Computed values

crystal, space group, method, remark, formation energy from the elements [eV per atom]
Ir4MnMo3, "Cmmm, No. 65", r2SCAN, doubtful, -0.3